{"compound": "Pd2B", "space_group": "P-3m1", "method": "r²SCAN", "crystal density [g/cm³]": 9.68, "signed distance to the hull of all other phases (positive above) [meV atom⁻¹]": 99, "cohesive energy (E_coh) [eV/atom]": 4.98, "DOS(E_F) [per eV per atom]": 0.30, "experimental value": "Pd2B (orthorhombic, Pnnm): density = 9.93 g/cm³ (theoretical density)"}
{"compound": "LiFe₃NiP₁₂", "space_group": "R-3", "method": "r²SCAN", "crystal density [g/cm³]": 4.33, "signed distance to the hull of all other phases (positive above) [meV atom⁻¹]": 16, "cohesive energy (E_coh) [eV/atom]": 3.99, "DOS(E_F) [per eV per atom]": 0.33}
{"compound": "CdZr(BO₃)₂", "space_group": "R32", "method": "r2SCAN+rVV10", "crystal density [g/cm³]": 4.85, "cohesive energy (E_coh) [eV/atom]": 6.39}
{"compound": "Y2WRuB4", "space_group": "Pmn21", "method": "PBE", "crystal density [g/cm³]": 8.17, "signed distance to the hull of all other phases (positive above) [meV atom⁻¹]": 44, "cohesive energy (E_coh) [eV/atom]": 6.57, "DOS(E_F) [per eV per atom]": 0.25}
{"compound": "Na₂ZnSiSe₄", "space_group": "I-4", "method": "r2SCAN+rVV10", "crystal density [g/cm³]": 3.78, "cohesive energy (E_coh) [eV/atom]": 3.38}
{"compound": "NiCuAl₂", "space_group": "Fm-3m", "method": "r²SCAN", "crystal density [g/cm³]": 5.97, "signed distance to the hull of all other phases (positive above) [meV atom⁻¹]": 22, "cohesive energy (E_coh) [eV/atom]": 4.40, "DOS(E_F) [per eV per atom]": 0.22}
{"compound": "RbAuTe", "space_group": "Pmma", "method": "r²SCAN", "crystal density [g/cm³]": 6.12, "cohesive energy (E_coh) [eV/atom]": 2.94}
{"compound": "Rb2CaSiO4", "space_group": "Pmn21", "method": "PBEsol", "crystal density [g/cm³]": 3.66}
{"compound": "Ra2LuAsO6", "space_group": "Fm-3m", "method": "r²SCAN", "crystal density [g/cm³]": 9.46, "cohesive energy (E_coh) [eV/atom]": 5.44}
{"compound": "TaRu₃B", "space_group": "Pm-3m", "method": "r²SCAN", "crystal density [g/cm³]": 12.40, "DOS(E_F) [per eV per atom]": 0.25}
{"compound": "AcCuTl", "space_group": "P-6m2", "method": "PBE", "crystal density [g/cm³]": 9.88, "signed distance to the hull of all other phases (positive above) [meV atom⁻¹]": 75, "cohesive energy (E_coh) [eV/atom]": 3.29, "DOS(E_F) [per eV per atom]": 0.79}
{"compound": "NbRh₂B₂", "space_group": "P3₁", "method": "r²SCAN", "crystal density [g/cm³]": 9.40, "cohesive energy (E_coh) [eV/atom]": 6.55, "DOS(E_F) [per eV per atom]": 0.451}
{"compound": "rubidium aluminate", "space_group": "I-42d", "method": "r2SCAN+rVV10", "crystal density [g/cm³]": 3.93, "signed distance to the hull of all other phases (positive above) [meV atom⁻¹]": -153, "cohesive energy (E_coh) [eV/atom]": 5.40}
{"compound": "BaMn₂Sb₂", "space_group": "I4/mmm", "method": "r2SCAN+rVV10", "crystal density [g/cm³]": 5.91, "signed distance to the hull of all other phases (positive above) [meV atom⁻¹]": -92, "cohesive energy (E_coh) [eV/atom]": 3.69}
{"compound": "Li3Al", "space_group": "Pm-3m", "method": "r²SCAN", "crystal density [g/cm³]": 1.14, "signed distance to the hull of all other phases (positive above) [meV atom⁻¹]": 97, "cohesive energy (E_coh) [eV/atom]": 2.11, "DOS(E_F) [per eV per atom]": 0.33}
{"compound": "BiCdO₂I", "space_group": "I4mm", "method": "rev-vdW-DF2", "crystal density [g/cm³]": 7.69, "signed distance to the hull of all other phases (positive above) [meV atom⁻¹]": 35}
{"compound": "potassium aluminium tetrafluoride", "space_group": "P4/mbm", "method": "r²SCAN", "crystal density [g/cm³]": 3.03, "signed distance to the hull of all other phases (positive above) [meV atom⁻¹]": -4, "cohesive energy (E_coh) [eV/atom]": 4.97}
{"compound": "Rb₂Tl₂I₅Br₃", "space_group": "P4mm", "method": "r²SCAN", "crystal density [g/cm³]": 4.58, "signed distance to the hull of all other phases (positive above) [meV atom⁻¹]": 20, "cohesive energy (E_coh) [eV/atom]": 2.27}
{"compound": "Cd₃Sc₂Ge₃O₁₂ garnet", "method": "r²SCAN", "crystal density [g/cm³]": 5.73, "signed distance to the hull of all other phases (positive above) [meV atom⁻¹]": -22, "cohesive energy (E_coh) [eV/atom]": 5.08}
{"compound": "Pr4Sc5Rh7O24", "space_group": "P-1", "method": "r²SCAN", "crystal density [g/cm³]": 6.87, "signed distance to the hull of all other phases (positive above) [meV atom⁻¹]": 46}
{"compound": "LiSnSe2", "space_group": "I41/amd", "method": "r2SCAN+rVV10", "crystal density [g/cm³]": 5.36, "signed distance to the hull of all other phases (positive above) [meV atom⁻¹]": 17, "cohesive energy (E_coh) [eV/atom]": 3.44, "DOS(E_F) [per eV per atom]": 0.22}
{"compound": "In2TaMoS4", "space_group": "P-6m2", "method": "rev-vdW-DF2", "crystal density [g/cm³]": 6.42, "signed distance to the hull of all other phases (positive above) [meV atom⁻¹]": 44, "DOS(E_F) [per eV per atom]": 0.35}
{"compound": "La₃Th", "space_group": "Pm-3m", "method": "r2SCAN+rVV10", "crystal density [g/cm³]": 7.93, "signed distance to the hull of all other phases (positive above) [meV atom⁻¹]": 56, "cohesive energy (E_coh) [eV/atom]": 4.71, "DOS(E_F) [per eV per atom]": 1.81}
{"compound": "CdZn", "space_group": "Pnma", "method": "r²SCAN", "crystal density [g/cm³]": 7.95, "cohesive energy (E_coh) [eV/atom]": 1.19, "DOS(E_F) [per eV per atom]": 0.216}